First-principles data

Q: What does AM05 give for the (001) face of Co₅Ni₂ in C2/m (5.4 Å film)?
A: The work function φ is 3.96 eV.

Task: estimate the LDA result for the (010) face of Ca₂Cu₂Si in C2/c (11.0 Å film).
Answer: work function φ 3.22 eV

Q: What does LDA give for the (0001) face of AgAu₈Zn₆ in R-3 (10.6 Å film)?
A: The work function φ is 4.68 eV.

Task: estimate the r2SCAN result for the (10-10) face of AgPd₂Sn₂ in P-3m1 (7.8 Å film).
Answer: work function φ 4.46 eV

Task: estimate the LDA result for the (100) face of FeIr₂Rh in I4/mmm (7.6 Å film).
Answer: work function φ 5.17 eV

Q: What does PBEsol give for the (110) surface of FeB-type TiSi in Pnma (4.7 Å film)?
A: The work function φ is 4.45 eV.

Task: estimate the PBEsol result for the (110) face of N₅Nb₃Ti₂ in I4/mmm (6.5 Å film).
Answer: work function φ 3.09 eV

Task: estimate the LDA result for a (110) thin film of Ni₄Pd (about 9 Å thick ({100} on the underlying cubic axes), with Fe for the outermost Pd).
Answer: work function φ 4.79 eV

Task: estimate the AM05 result for the (101) surface of NiAuIn4 in P4/mmm (11.0 Å film).
Answer: work function φ 3.86 eV

Q: What does PBEsol give for the (100) face of orthorhombic ruthenium diboride (5.7 Å film)?
A: The work function φ is 5.17 eV.

Q: What does r2SCAN+D3(BJ)-ATM give for the (100) face of AuGa₂Pt₂ in P4/mbm (7.4 Å film)?
A: The work function φ is 5.02 eV.

Task: estimate the HSE12s result for a (100) thin film of CaLa₂Pd (about 11 Å thick (on the ordered crystal's own axes), with Sr for the outermost Ca).
Answer: work function φ 2.61 eV

Task: estimate the HSE06 result for the (100) face of AsBaGePd₂ in I4/mmm (6.6 Å film).
Answer: work function φ 3.58 eV

Q: What does mBEEF give for the (11-20) face of HfNZr in P3m1 (4.8 Å film)?
A: The work function φ is 3.22 eV.

Q: What does PBEsol give for the (100) surface of V5Cr in Cmmm (4.1 Å film)?
A: The work function φ is 4.67 eV.

Q: What does LDA give for the (10-10) face of Co₃Ni in P6₃/mmc (8.5 Å film)?
A: The work function φ is 5.00 eV.

Task: estimate the PBEsol result for the (10-10) face of AlTi₂ in P6₃/mmc (3.9 Å film).
Answer: work function φ 4.13 eV

Q: What does PBEsol give for the (100) face of Al₅BaZn₂ in Immm (4.2 Å film)?
A: The work function φ is 3.97 eV.

Task: estimate the LDA result for the (001) face of CuRbTe₃ in C2/c (15.4 Å film).
Answer: work function φ 4.95 eV

Q: What does r2SCAN give for the (110) face of Ta₅W₃ in P4/mmm (4.6 Å film)?
A: The work function φ is 4.66 eV.

Q: What does r2SCAN+SOC give for the (111) face of In₂La₆N in Fm-3m (17.5 Å film)?
A: The work function φ is 3.02 eV.

Task: estimate the PBEsol result for the (110) face of MgScY₂ in P4/mmm (9.9 Å film).
Answer: work function φ 3.10 eV

Task: estimate the GAM result for the (110) surface of Sc3GaO in Cmcm (9.5 Å film).
Answer: work function φ 3.03 eV

Q: What does PBEsol give for the (110) face of BaB₆ (barium boride) in Pm-3m (12.0 Å film)?
A: The work function φ is 4.65 eV.
Experiment gives BaB6 (Pm-3m) a work function of 3.45 eV (Richardson work function, thermionic emission).